| formula | case | theory | substitution energy [eV] |
|---|---|---|---|
| anticotunnite magnesium silicide | substitutional germanium on the silicon site, substitution level 1/16 | r2SCAN | -0.43 |